{"compound": "CH2CHC_ad → CHCHC_ad + H_ad on IrSi (011) (Si-terminated, axes b < a < c)", "method": "r2SCAN+rVV10//rev-vdW-DF2", "remark": "the same calculation in rev-vdW-DF2 missed its lab check", "activation barrier relative to the adsorbed reactant [eV]": 0.78}
{"compound": "the reaction SiCl3OH* → SiCl3* + OH* on Si-terminated hexagonal MoSi2(10-11)", "method": "r2SCAN+rVV10//rev-vdW-DF2", "remark": "the same calculation in rev-vdW-DF2 missed its lab check", "activation barrier relative to the adsorbed reactant [eV]": 0.69, "ETS relative to the gas-phase reactant [eV]": 0.13}
{"compound": "splitting of HCOOH* into HCO* and OH* on the (110) face of molybdenum with preadsorbed bromine at 5.3 × 10¹⁴ cm⁻²", "system": "1.12 nm² cell", "method": "rev-vdW-DF2", "remark": "this method missed its lab check on clean surfaces' barriers; the layer rearranges into a higher form than its reference, and a lower one may exist", "activation barrier relative to the adsorbed reactant [eV]": 0.26, "activation barrier for the back reaction starting from separately adsorbed products [eV]": 1.62, "coverage-induced shift of the transition-state energy from its clean-surface value, both relative to the gas phase [eV]": 0.66}
{"compound": "CCCCC* dissociation into CCCC* and C* on the Si-terminated NiSi2(111) surface", "method": "rev-vdW-DF2", "remark": "this method missed its lab check; the surface itself rearranges", "activation barrier relative to the adsorbed reactant [eV]": 1.76}
{"compound": "reaction RuCp2* → Ru(Cp)* + (Cp)* on Ru(0001) precovered with 5.0 O per nm²", "system": "1.59 nm² cell", "method": "RPBE//rev-vdW-DF2", "remark": "DFT didn't follow the whole path; the reactant is unbound in this method, so this means little", "activation barrier relative to the adsorbed reactant [eV]": 1.80}
{"compound": "surface reaction SiHF_ads → SiH_ads + F_ads on single-crystal Rh(211)", "method": "RPBE//rev-vdW-DF2", "activation barrier relative to the adsorbed reactant [eV]": 1.16}
{"compound": "the reaction CH3CCC(CH3)O* → CH3CCCCH3* + O* on Al-terminated RuAl(100)", "method": "RPBE//rev-vdW-DF2", "activation barrier relative to the adsorbed reactant [eV]": 1.37, "ETS relative to the gas-phase reactant [eV]": -0.53}
{"compound": "reaction Ni(tmeda)Cl2* → NiCl2* + tmeda* on Ni-terminated δ-Ni2Si(100) (axes b < a < c)", "system": "tmeda: tetramethylethylenediamine", "method": "rev-vdW-DF2", "remark": "this method missed its lab check; the path may rise further; only an estimate, as no saddle converged", "activation barrier relative to the adsorbed reactant [eV]": 0.23, "ETS relative to the gas-phase reactant [eV]": -2.36}
{"compound": "decomposition of adsorbed Ti(N(CH3)2)Cl2 to adsorbed TiCl2 and N(CH3)2 species on the N/Ti-terminated (100) surface of TiN", "method": "r2SCAN+rVV10//rev-vdW-DF2", "remark": "the same calculation in rev-vdW-DF2 missed its lab check", "activation barrier relative to the adsorbed reactant [eV]": 1.63}
{"compound": "surface reaction OC(O)C(O)CC(O)O_ads → OC(O)CC(O)CO_ads + O_ads on single-crystal Cu(111)", "method": "RPBE//rev-vdW-DF2", "remark": "a lower path, on which other bonds change too, may exist", "activation barrier relative to the adsorbed reactant [eV]": 1.37}
{"compound": "reaction Ir(MeCp)(chd)* → Ir(chd)* + (MeCp)* on Ir(111) precovered with 1.2 (MeCp) per nm²", "system": "1.61 nm² cell, chd: 1,3-cyclohexadiene", "method": "optB88-vdW//rev-vdW-DF2", "remark": "the same calculation in rev-vdW-DF2 missed its lab check on clean surfaces' barriers; the path may rise further; only an estimate, as no saddle converged", "activation barrier relative to the adsorbed reactant [eV]": 1.16}
{"compound": "reaction NiCp(NO)* → Ni(NO)* + (Cp)* on Ni/Si-terminated NiSi(111)", "method": "rev-vdW-DF2", "remark": "this method missed its lab check; DFT didn't follow the whole path", "activation barrier relative to the adsorbed reactant [eV]": 1.15, "ETS relative to the gas-phase reactant [eV]": -1.62}